WC predicts that tetragonal Sc5GeS4 [I4/m] has a D(E) averaged from about 0.2 eV below to about 0.2 eV above E_F of 0.454 states/eV per atom.

BEEF-vdW gives a (010) slab of orthorhombic MnFe2Ni3 [Amm2] (3.4 Å slab) a D(E) averaged from about 0.2 eV below to about 0.2 eV above E_F of 1.024 states/eV per atom, a spin polarization ratio near the Fermi energy of -65.44 % and a largest local spin magnetic moment μ_spin of 3.842 μB.

DFT (PBEsol) gives a (001) slab of tetragonal NiCu [I41/amd] (12.2 Å slab) a D(E) averaged from about 0.2 eV below to about 0.2 eV above E_F of 1.347 states/eV per atom, a spin polarization ratio near the Fermi energy of -59.03 % and a largest local spin magnetic moment μ_spin of 0.430 μB.

TM gives tetragonal Hf2TiNi [P4/mmm] a D(E) averaged from about 0.2 eV below to about 0.2 eV above E_F of 1.125 states/eV per atom and a Fermi velocity averaged over the Fermi surface of 2.611 10⁵ m/s.

DFT (PBEsol) predicts that the (100) surface of Mg2Pd [I4/mcm] (12.6 Å film) (remark: doubtful) has a D(E) averaged from about 0.2 eV below to about 0.2 eV above E_F of 0.472 states/eV per atom.

DFT (PBEsol) predicts that a (110) slab of tetragonal Hf4MoPd3 [P4/mmm] (4.6 Å slab) has a D(E) averaged from about 0.2 eV below to about 0.2 eV above E_F of 1.035 states/eV per atom.

DFT (r2SCAN) predicts that a (10-10) slab of hexagonal Sc2Co3Al [P63/mmc] (13.0 Å slab) has a D(E) averaged from about 0.2 eV below to about 0.2 eV above E_F of 0.724 states/eV per atom, a spin polarization ratio near the Fermi energy of -20.58 % and a largest local spin magnetic moment μ_spin of 1.763 μB.

MS1 gives the (11-20) surface of HfWN [P3m1] (6.2 Å film) a D(E) averaged from about 0.2 eV below to about 0.2 eV above E_F of 0.514 states/eV per atom.

DFT (PBEsol) predicts that a (110) slab of monoclinic EuIn4 [C2/m] (8.8 Å slab) (remark: doubtful) has a D(E) averaged from about 0.2 eV below to about 0.2 eV above E_F of 0.804 states/eV per atom.

DFT (PBEsol) gives a film, in (100) orientation, of Ti2Nb3Ru5 (approximately 13 Å thick, {211} in cubic notation, with nickel replacing the outermost ruthenium) a D(E) averaged from about 0.2 eV below to about 0.2 eV above E_F of 0.636 states/eV per atom.

hybrid DFT (HSE06) gives a (101) slab of tetragonal SrLa3Zn2 [P4/mmm] (14.5 Å slab) a D(E) averaged from about 0.2 eV below to about 0.2 eV above E_F of 0.844 states/eV per atom.

DFT (r2SCAN) gives a (010) slab of orthorhombic Pt5NiGeSi2 [Amm2] (5.8 Å slab) a D(E) averaged from about 0.2 eV below to about 0.2 eV above E_F of 0.506 states/eV per atom.

HSE06+D3(BJ) gives a sheet of ZrVSe4 [P2/m] (2 layers) (remark: doubtful: the cells may be in different spin or electronic states, so their differences needn't come from the stated change) a D(E) averaged from about 0.2 eV below to about 0.2 eV above E_F of 0.193 states/eV per atom, a spin polarization ratio near the Fermi energy of 45.60 % and a largest local spin magnetic moment μ_spin of 1.644 μB.

rev-vdW-DF2 predicts that a (110) slab of tetragonal W2MoGe2Si4 [I4mm] (9.1 Å slab) has a D(E) averaged from about 0.2 eV below to about 0.2 eV above E_F of 0.561 states/eV per atom.

DFT-LDA gives CaNiSb2 [P4/nmm] (remark: doubtful) a D(E) averaged from about 0.2 eV below to about 0.2 eV above E_F of 0.538 states/eV per atom.

HSE12 predicts that a (110) slab of tetragonal HfTa5Mo4 [P4/mmm] (9.1 Å slab) has a D(E) averaged from about 0.2 eV below to about 0.2 eV above E_F of 0.523 states/eV per atom.

optB88-vdW predicts that a film, in (100) orientation, of Fe10Si (t ≈ 10 Å, outermost Fe atoms replaced with Co) has a D(E) averaged from about 0.2 eV below to about 0.2 eV above E_F of 0.905 states/eV per atom, a spin polarization ratio near the Fermi energy of -17.17 % and a largest local spin magnetic moment μ_spin of 2.808 μB.

DFT (r2SCAN) gives a (11-20) slab of rhombohedral Mg2YPd4Al [R-3m] (11.3 Å slab) a D(E) averaged from about 0.2 eV below to about 0.2 eV above E_F of 0.456 states/eV per atom.

DFT (PBEsol) predicts that a (100) slab of tetragonal Zr4NiGe [I422] (6.5 Å slab) has a D(E) averaged from about 0.2 eV below to about 0.2 eV above E_F of 1.085 states/eV per atom.

optPBE-vdW gives tetragonal ordered Mg0.5Zn2.5Hf2 [P4/mmm] a D(E) averaged from about 0.2 eV below to about 0.2 eV above E_F of 0.457 states/eV per atom.

DFT (PBEsol) predicts that a (001) slab of orthorhombic V3Mo [Cmcm] (6.4 Å slab) has a D(E) averaged from about 0.2 eV below to about 0.2 eV above E_F of 1.240 states/eV per atom.

HISS gives a (001) slab of orthorhombic Mg5ZnGa6 [Immm] (12.7 Å slab) (remark: doubtful) a D(E) averaged from about 0.2 eV below to about 0.2 eV above E_F of 0.288 states/eV per atom.

DFT (r2SCAN) predicts that tetragonal Ba2CuN2 [I4/mmm] has a D(E) averaged from about 0.2 eV below to about 0.2 eV above E_F of 0.730 states/eV per atom.

hybrid DFT (HSE06) gives a film, in (100) orientation, of Co2PtNi3Al6 (~12 Å thick ({102} of the parent tetragonal lattice), outermost Co replaced by Ru) a D(E) averaged from about 0.2 eV below to about 0.2 eV above E_F of 0.280 states/eV per atom, a spin polarization ratio near the Fermi energy of -0.07 % and a largest local spin magnetic moment μ_spin of 1.356 μB.

DFT (PBEsol) gives a (001) slab of orthorhombic Ra2AuO3 [Immm] (6.7 Å slab) a D(E) averaged from about 0.2 eV below to about 0.2 eV above E_F of 0.070 states/eV per atom.

N12 predicts that the (010) surface of Li3OsO4 [C2/m] (4.3 Å film) (remark: not the ground state) has a D(E) averaged from about 0.2 eV below to about 0.2 eV above E_F of 0.305 states/eV per atom, a spin polarization ratio near the Fermi energy of 92.75 % and a largest local spin magnetic moment μ_spin of 1.372 μB.

hybrid DFT (HSE06) predicts that a (101) slab of tetragonal Mg2Zr2Zn [I4/mmm] (9.3 Å slab) has a D(E) averaged from about 0.2 eV below to about 0.2 eV above E_F of 0.658 states/eV per atom.

DFT (r2SCAN) gives a (110) slab of tetragonal TiAgAl2 [P4mm] (6.3 Å slab) a D(E) averaged from about 0.2 eV below to about 0.2 eV above E_F of 0.612 states/eV per atom.

DFT (PBEsol) predicts that a (110) slab of tetragonal Mg4AgGa5 [P4/mmm] (8.5 Å slab) has a D(E) averaged from about 0.2 eV below to about 0.2 eV above E_F of 0.420 states/eV per atom.

v2-sregTM predicts that tetragonal SrCuRhSb2 [P4/nmm] has a D(E) averaged from about 0.2 eV below to about 0.2 eV above E_F of 0.420 states/eV per atom.

vdW-DF3-opt2 predicts that the (100) surface of Rb2NaHgF6 [I4/m] (12.3 Å film) has a D(E) averaged from about 0.2 eV below to about 0.2 eV above E_F of 0.872 states/eV per atom.

HISS gives the (010) surface of BaPd2SnSb [P21/m] (4.7 Å film) a D(E) averaged from about 0.2 eV below to about 0.2 eV above E_F of 0.585 states/eV per atom.